DFT results

Task: estimate the RPBE on r2SCAN geometries result for nickel on a copper site at a coherent twin boundary (CTB) on (111) in cubic Cu (copper) (Fm-3m) (remark: not checked against measurements).
Answer: E_seg at the site nearest the fault plane, negative for binding 0.019 eV and minimum segregation energy among sites near the fault, negative if attractive -0.003 eV

Task: estimate the DFT-r2SCAN result for an In atom (bonded to 5 O; to 6 O without the defect; 2.04 Å from the defect) at an O vacancy (charge 0; the missing O was bonded to 1 In and 2 Ga; nearest metals Ga at 1.6 Å, Ga at 1.9 Å, In at 2.0 Å, Ga at 3.2 Å and In at 3.2 Å) in amorphous In-Ga-O with In:Ga = 3:1 (remark: such values missed their lab check, which had only other elements; a learned potential made the glass; the sign means little, as η is near 1).
Answer: C_Q(¹¹⁵In) 59 MHz and EFG tensor asymmetry 0.91

Task: estimate the DFT-r2SCAN result for a Zn atom (neighbours O at 1.92, 1.93 and 1.95 Å; nearest metal In at 2.92 Å; 2.06 Å from the defect) at an O vacancy (charge +1; the missing O was bonded to 1 In and 2 Zn; nearest metals In at 1.7 Å, Zn at 2.1 Å, Zn at 2.7 Å, In at 3.6 Å and In at 3.6 Å) in amorphous In-Zn oxide (In:Zn = 5:1) (remark: not checked against measurements; a learned potential made the glass; the isotropic part lacks core polarization; this form is never the stable one in HSE06).
Answer: a_iso(⁶⁷Zn) 31.5 MHz, ⁶⁷Zn hyperfine coupling Axx (smallest-magnitude principal value) 22.8 MHz, ⁶⁷Zn hyperfine coupling Ayy (intermediate-magnitude principal value) 26.7 MHz and ⁶⁷Zn hyperfine tensor eigenvalue of greatest magnitude 45.1 MHz

Task: estimate the r2SCAN+rVV10 result for adsorption system of FNO on hydroxylated Al2O3(0001) (α phase), 15.3 bridging OH nm^-2 (molecular adsorbate, areal density 0.73 nm⁻²).
Answer: adsorption-induced deformation energy of the surface 0.15 eV, deformation energy of the adsorbate 0.20 eV, interaction energy between the deformed adsorbate and the deformed surface -1.00 eV, Ec^nl contribution to E_ads -0.17 eV, change in zero-point energy upon adsorption 0.04 eV and highest harmonic vibrational frequency of the adsorbate 1992 1/cm

Task: estimate the r2SCAN+rVV10 result for SrCp2 adsorbed on α-cristobalite SiO2(101) with 4.9 single silanols per nm² (molecular adsorbate, areal density 0.61 nm⁻²).
Answer: Q_Bader(adsorbate), net 0.08 e and ΔE_vac on adsorption 0.52 eV

Task: estimate the DFT-r2SCAN result for an O atom (bonded to 1 In and 3 Zn; 3.27 Å from the defect) at an O vacancy (charge +2; the missing O was bonded to 3 In and 1 Zn; nearest metals Zn at 1.7 Å, In at 2.6 Å, In at 2.7 Å, In at 2.8 Å and Zn at 3.2 Å) in amorphous In-Zn-O with In:Zn = 1:3 (remark: not checked against measurements; a learned potential made the glass; includes a lasting rearrangement of the glass; without the cell's charged background, about 0.2 eV higher per unit of positive charge; with the core hole its sign may differ).
Answer: initial-state ΔBE(O 1s) vs. the O mean in the defect-free film 0.14 eV and initial-state chemical shift of the O 1s XPS binding energy from the same atom's defect-free value 0.17 eV

Q: What does r2SCAN+rVV10//rev-vdW-DF2 give for loss of one H atom from adsorbed Mo(OH)Cl4 to the surface, forming MoOCl4* and H*, on Si-terminated MoSi2(112) in the tetragonal phase (remark: this method puts whole depositions too far uphill; the surface itself rearranges)?
A: The reaction energy E_rxn, non-interacting separate adsorbates is 0.09 eV.

Task: estimate the r2SCAN-D4//ωB97X-D3(BJ) result for the gas-phase dissociative electron attachment e⁻ + BH(NEt2) → BH⁻ + NEt2 (remark: not checked against measurements).
Answer: 0 K thermochemical threshold energy 4.36 eV

Task: estimate the transition-state theory on r2SCAN+rVV10 (no better than guessing on published processes) result for the initial uptake of HfCl4 after the inhibitor 1-hexyne (100 Pa; a layer with a one-molecule gap in each cell wherever it stays) on bare W(110) versus amorphous Si3N4 with 4.3 NH2 and 4.3 NH per nm² (precursor at 10 Pa) (remark: this method missed its lab check on sticking probabilities; first steps on ideal surfaces, not a film's selectivity; one patch of a glass that a learned potential made; the limits are for a further step that takes 1 s or no time; the slab has a lower form; this approach missed its lab check on selectivity; uptake on Si3N4 may be too high; uptake on W(110) is rough).
Answer: lower bound on log10(r_uptake on W(110) / r_uptake on Si3N4) at 250 °C -14.6, lower bound on log10(r_uptake on W(110) / r_uptake on Si3N4) at 350 °C -15.1, maximum log10 ratio of uptake rates, W(110) over Si3N4, at 250 °C (upper bound) -13.3 and maximum log10 ratio of uptake rates, W(110) over Si3N4, at 350 °C (upper bound) -11.9

Task: estimate the DFT-r2SCAN result for an O atom (bonded to 3 In; 3.19 Å from the defect) at an O vacancy holding one H (charge -1; as H on metal; the missing O was bonded to 2 In and 1 Ga; nearest metals In at 1.9 Å, In at 2.5 Å, Ga at 3.1 Å, Ga at 3.7 Å and Ga at 3.8 Å) in amorphous InGaZnO4 (remark: not checked against measurements; a learned potential made the glass; it may ionize in a larger cell; metals trap two of the electrons, and in HSE06 such forms are almost never as stable as charge +1; without the cell's charged background, about 0.2 eV higher per unit of positive charge; with the core hole its sign may differ).
Answer: initial-state ΔBE(O 1s) vs. the O mean in the defect-free film -0.49 eV and initial-state chemical shift of the O 1s XPS binding energy from the same atom's defect-free value 0.03 eV

Q: What does PBEsol (partly with r2SCAN force constants) + T-matrix and Boltzmann transport give for interstitial Li in zinc-blende InAs (F-43m) (charge +1, no free-carrier scattering, 1e20 defects/cm³) (remark: the same calculation in r2SCAN missed its lab check on dopants that give free carriers; the defect's scattering is probably a little low; the host's gap nearly or wholly closes in this functional)?
A: The mode-averaged phonon-defect scattering rate at 0.5 THz with only the interatomic force constants (IFCs) perturbed is 0.029 ns⁻¹, the mode-averaged phonon-defect scattering rate at 1 THz with only the interatomic force constants (IFCs) perturbed is 1.3 ns⁻¹, the mode-averaged phonon-defect scattering rate at 1.5 THz with only the interatomic force constants (IFCs) perturbed is 33 ns⁻¹ and the mode-averaged phonon-defect scattering rate at 2 THz with only the interatomic force constants (IFCs) perturbed is 41 ns⁻¹.

Q: What does LDA on r2SCAN+rVV10 geometries give for an unsupported (100) nanosheet comprising 5 cationic layers of orthorhombic Pbcn-HfO2 (Miller indices referred to a 4.9 × 5.7 × 5.2 Å cell, clean surface) (remark: not checked against measurements)?
A: The surface formation energy (mean of both faces) is 2.13 J/m², the energy measured from that of the bulk P21/c monoclinic structure is 973.1 meV per cation, the parent-crystal ΔE vs. bulk monoclinic (P21/c) is 184.9 meV per cation and the abs(E_vac(top face) − E_vac(bottom face)) is 0.00 eV.

Q: What does transition-state theory on optB88-vdW//r2SCAN+rVV10 give for the reaction [C4H9S]* + Hf(OiPr)4 → OiPr* + [C4H9S]Hf(OiPr)3 (Hf(OiPr)4 = tetraisopropoxohafnium) at a full inhibitor layer of butanethiol (bound by BuSH → C4H9S* + ½ H2; 5.7 per nm²) on Ru(0001) (clean surface) (at a gas pressure of 10 Pa, in a 1.57 nm² simulation cell) (remark: not checked against measurements; a structure isn't fully relaxed; a surface atom is drawn up, over an unknown barrier; an inhibitor lifts off the surface, over an unknown barrier; from a constrained structure, not a true saddle; with estimated vibrations)?
A: The log10(k/s⁻¹) from the adsorbed state at 250 °C is -51.1.

Task: estimate the PBE0-D3(BJ)//ωB97X-D3(BJ) result for the reactant complex of the gas-phase reaction Hf(N(CH3)2)4 + cyclo[NHSiH2NHSiH2] → Hf(cyclo[NSiH2NHSiH2])(N(CH3)2)3 + HN(CH3)2 (singlet; second reactant: a molecular model of a silazane ring of two Si; surface modeled: silicon nitride) (remark: not checked against measurements; a structure keeps a stray imaginary mode).
Answer: H − H(separated reactants) at 298 K -77.4 kJ mol⁻¹

Q: What does CCSD(T)//ωB97X-D3(BJ) give for the gas-phase dissociative electron attachment e⁻ + CF2=CFCH=CH2 → CF2CFCHCH + H⁻ (parent molecule: 1,1,2-trifluoro-1,3-butadiene) (remark: not checked against measurements)?
A: The 0 K thermochemical threshold energy is 4.10 eV.

Task: estimate the ωB97M(2)//PBE0-D3(BJ) result for the gas-phase reaction GaMe2(NC4H8) → GaMe2 + NC4H8 (NC4H8: pyrrolidino) (remark: not checked against measurements).
Answer: ΔH_diss(298 K) of the bond 337.8 kJ mol⁻¹

Q: What does DFT-r2SCAN give for an O atom (bonded to 2 In and 2 Zn; 3.16 Å from the defect) at an O vacancy (charge +2; the missing O was bonded to 3 In and 1 Zn; nearest metals In at 2.4 Å, In at 2.5 Å, Zn at 2.7 Å, In at 2.9 Å and Zn at 3.1 Å) in amorphous In-Ga-Zn-O (In:Ga:Zn = 5:1:6) (remark: not checked against measurements; a learned potential made the glass; without the cell's charged background, about 0.2 eV higher per unit of positive charge; with the core hole its sign may differ)?
A: The initial-state ΔBE(O 1s) vs. the O mean in the defect-free film is 0.35 eV and the initial-state chemical shift of the O 1s XPS binding energy from the same atom's defect-free value is 0.28 eV.

Q: What does HSE06 on r2SCAN geometries give for an O atom (bonded to 2 Ga and 1 Zn; 3.53 Å from the defect) at an O vacancy (charge +2; the missing O was bonded to 2 Ga and 1 Zn; nearest metals Ga at 2.3 Å, Zn at 2.7 Å, Ga at 3.2 Å, Ga at 3.4 Å and Zn at 3.5 Å) in amorphous In-Ga-Zn-O (In:Ga:Zn = 1:3:2) (remark: such values missed their lab check; a learned potential made the glass)?
A: The ¹⁷O quadrupolar coupling constant C_Q is 5.39 MHz.

Q: What does RPBE + a Boltzmann size-effect model give for NiB (Cmcm) (averaged over orientations, single crystal with fully diffuse surfaces) (remark: not checked against measurements; its bulk resistivity comes from a calculation that missed its lab check)?
A: The square-wire resistivity at 295 K and 5 nm linewidth is 34.8 μΩ cm, the square-wire resistivity at 295 K and 10 nm linewidth is 22.8 μΩ cm, the square-wire resistivity at 295 K and 20 nm linewidth is 16.8 μΩ cm and the square-wire resistivity at 295 K and 50 nm linewidth is 13.3 μΩ cm.

Task: estimate the scalar-relativistic r2SCAN result for a two-atom system of uncharged Cl and Cd in free space (lowest electronic state found, positive when Cd carries the partial positive charge).
Answer: dipole moment function μ(R) at R = 2.2 Å 2.65 D

Q: What does r2SCAN with a full core hole give for an O atom (neighbours Zn at 2.00 Å (which has 4 O), Zn at 2.06 Å (4 O), In at 2.16 Å (6 O), In at 2.32 Å (5 O)) in amorphous In-Zn oxide (In:Zn = 1:1) (defect-free, quenched sample 2, 1 eV broadening, energy scale calibrated to ZnO's measured peak) (remark: such values missed their lab check; a learned potential made the glass)?
A: The O K-edge absorption threshold (taken at a cross-section of 0.25 Mb) is 531.46 eV, the O K-edge XAS centroid (528–548 eV) is 538.17 eV, the energy of the 1st of 3 peaks in the oxygen K-edge X-ray absorption spectrum is 533.7 eV, the O K-edge absorption peak energy (2nd of 3 peaks) is 536.4 eV and the energy of the 3rd of 3 peaks in the O K-edge XAS spectrum is 540.1 eV.

Q: What does scalar-relativistic CCSD(T) give for a two-atom system of uncharged Ge and Sr in free space (lowest-energy electronic solution found, head-on encounter, energy as ECM) (remark: not checked against measurements)?
A: The minimum internuclear distance at a collision energy of 1 eV is 2.269 Å, the minimum internuclear distance at a collision energy of 3 eV is 2.042 Å, the minimum internuclear distance at a collision energy of 10 eV is 1.704 Å, the minimum internuclear distance at a collision energy of 30 eV is 1.409 Å, the minimum internuclear distance at a collision energy of 100 eV is 1.100 Å and the minimum internuclear distance at a collision energy of 300 eV is 0.838 Å.

Task: estimate the PBEsol+SOC + Landauer transport result for the Σ5(310)[001] symmetric tilt GB in fcc Au (remark: the same calculation in r2SCAN missed its lab check).
Answer: resistance-area product 0.265 fΩ m², average probability of electron reflection 19.0 % and Landauer conductance per unit cross-sectional area 0.7192 ×10¹⁵ S/m²

Q: What does ωB97X-D3(BJ) give for the gas-phase oxidative addition Pt(acac)2 + Si2H6 → Pt(SiH3)2(acac)2 (acac: acetylacetonate)?
A: The entropy of activation at 298 K and 1 bar (singlet pathway, from separated reactants) is -154.0 J/(mol K) and the zero-point vibrational energy contribution to the enthalpy of activation from separated reactants along the singlet path is 2.1 kJ mol⁻¹.